DFT results

- V2Ga2O7 (C2/m), (110)-oriented surface, film thickness 14.6 Å: SevenNet-0 (machine-learned potential) surface formation energy 0.23 J m-2
- Hf2ZnN (R-3m), (11-20) surface, 6.4 Å film: DFT (LDA) work function Φ 3.03 eV
- NbMnPd2 (P4/mmm), Mo substituting for Nb, 1 in 8: r2SCAN+rVV10 (remark: doubtful) near-Fermi-level density of states (DOS, window half-width ≈ 0.4 eV) 0.450 states/eV per atom, spin polarisation in the vicinity of the Fermi level -76.40 %, total spin magnetic moment of the cell 13.88 μ_B, largest local spin magnetic moment μ_spin 3.534 μ_B
- Mo8W2Nb (C2/m), (100)-oriented surface, film thickness 5.6 Å: PET-OMat-S (machine-learned potential) surface formation energy 3.35 J m-2
- In3Au2 (P63/mmc): mBEEF near-Fermi-level density of states (DOS, window half-width ≈ 0.2 eV) 0.342 states/eV per atom
- orthorhombic CoSe2 (Pnnm), (010) surface, 17.2 Å film: PET-OMat-S (machine-learned potential) surface formation energy 0.36 J m-2
- SrAuAs (P-6m2), neutral Au vacancy (site 2 of 2), 36-atom cell: SOGGA near-Fermi-level density of states (DOS, window half-width ≈ 0.4 eV) 0.139 states/eV per atom
- TlYGeBr6 (P312), (11-20)-oriented surface, film thickness 3.6 Å: r2SCAN+SOC (remark: doubtful: it includes the strain energy of another functional's geometry) surface formation energy 0.18 J m-2
- AlRh5Ti4 (P4/mmm): DFT-PBEsol bulk modulus B 210 GPa
- Zr4TiIn5 (P4/mmm), (110) surface, 6.5 Å film: DFT-PBEsol surface formation energy 1.43 J m-2
- Au4HfMg3 (P4/mmm), (110)-oriented surface, film thickness 4.6 Å: DFT-PBEsol calculated bandgap 0.00 eV
- Rb2CrH5 (P4/mmm), Co substituting for Cr, 1 in 4: r2SCAN+rVV10 (remark: not the ground state) calculated largest energy gap near the Fermi level 0.982 eV, calculated E_LUMO − E_HOMO 0.982 eV
- α-MoNiO4, Pd-for-Ni substitution (site 2 of 2), 1 of 4 replaced: DFT-r2SCAN lattice parameter along the a axis 9.736 Å, lattice constant b 8.782 Å, lattice parameter c 7.719 Å, average distance from the impurity site to the 6 nearest atoms 2.132 Å, relative change in mean atomic volume 3.405 %
- NiRhY4 (C2/c), (001)-oriented surface, film thickness 7.6 Å: DFT-r2SCAN work function Φ 3.25 eV
- K3Au3As2 (R-3m), Pb substituting for Au, 1 in 12: TM (remark: doubtful: it includes the strain energy of another functional's geometry) substitution energy 1.54 eV
- Al3CoTa2 (R-3m), W-for-Ta substitution, 1 of 8 replaced: r2SCAN+SOC substitution energy 0.47 eV